DFT results

compound	system	theory	lattice parameter a [angstrom]	lattice constant b [angstrom]	vertical distance between the top and bottom atoms [angstrom]	average distance from the dopant site to its 6 nearest neighbors [angstrom]	relative variation of the area per atom [%]
TaW2S4Se2	substitutional antimony on the tantalum site (Sb_Ta) in a sheet, 1 in 5	PBEsol	3.248	17.06	3.335	2.641	0.911